DFT results

With PBEsol at r²SCAN's lattice, we obtain for N on O's site next to Sr on Hf's site in monoclinic HfO2 (P21/c) (charge +2, at a 3-fold site of O, C1 symmetry, local vibrational mode: the highest of 2, mainly a stretch of O-N) (remark: its lab check passed, but had no case like this) a vibrational wavenumber in the harmonic approximation using a cell with 96 sites and a single k point of 1119 cm-1. Calculations on the gas-phase reaction WO2(NEtMe)2 → WO2(NEtMe) + NEtMe with a collision-limit estimate on ωB97M-V//PBE0-D3(BJ) (remark: not checked against measurements) yield a log₁₀ of the upper-bound high-pressure-limit rate coefficient in s⁻¹ at 200 °C of -19.1, a log₁₀ of the upper-bound high-pressure-limit rate coefficient in s⁻¹ at 300 °C of -12.2 and a log₁₀ of the upper-bound high-pressure-limit rate coefficient in s⁻¹ at 400 °C of -7.4. Calculations on TaF5 + SiH2Cl2 → Ta(SiHCl2)F4 + HF (silylation, gas phase) with ωB97X-D3(BJ) yield an activation entropy ΔS‡ at 298 K and 1 bar for the singlet pathway from isolated reactants of -166.9 J/(mol K) and a zero-point vibrational energy contribution to the enthalpy of activation from separated reactants along the singlet path of -0.4 kJ mol⁻¹. Calculations on the first intermediate in the aqueous cleavage of the Si-N bond of Si(OH)3-N(SiH3)2 (a cluster model of silicon nitride) by HF with acetic acid (3 further explicit waters, etchant at 1 mol/L, its parts already together, associative path; at this point: adduct) with ωB97M-V/SMD//B3LYP-D4 yield a Wiberg bond index of the Si–N bond to the leaving group of 0.70, an IAO charge on the central Si atom of 1.87 e, an IAO charge q(N) of the leaving atom of -1.33 e and a WBI of the newly formed Si–F bond of 0.46. Calculations on wurtzite AlN with 16.7% Ca and 16.7% Hf on the cation sublattice (stress-free, one quasi-random Al32Ca8Hf8N48 cell) with r²SCAN+rVV10 yield an average Born dynamical charge of N transverse to the c axis of -2.70 e and a Z*33(N), mean, with axis 3 along c of -2.83 e. Calculations on an interstitially incorporated O2 molecule in amorphous-phase InGaZnO4 (at a site beside a void where it rests at charge 0 as a triplet O2 molecule, with O bonded to no metal, and O bonded to Zn at 2.46 Å, Fermi level at the conduction band minimum, against O2 gas) with HSE06 (relaxed in HSE06) (remark: a learned potential made the glass; not checked against measurements, and a related check on crystals missed; without dispersion; one site in one model) yield an E_form, charge state 0 of 1.29 eV, an E_form, charge state -1 of 0.00 eV and an E_form, charge state -2 of -0.32 eV. Calculations on the gas-phase dissociative electron attachment e⁻ + AsCl2(NHtBu) → AsCl2⁻ + NHtBu with r²SCAN-D4//ωB97X-D3(BJ) (remark: not checked against measurements; a ground state's spin is unsure) yield a thermochemical threshold Eth(0 K) of 1.01 eV. With LAK on r²SCAN geometries, we obtain for an O atom (bonded to 2 In and 1 Ga; 3.60 Å from the defect) at interstitial H (charge +1; as a hydroxyl; nearest metals Ga at 2.3 Å, Ga at 2.5 Å, In at 2.7 Å, In at 3.1 Å and In at 3.3 Å) in amorphous InGaO_x (In/Ga = 2/1) (remark: such values missed their lab check; a learned potential made the glass; includes a lasting rearrangement of the glass) a ¹⁷O quadrupolar coupling constant C_Q of 5.57 MHz.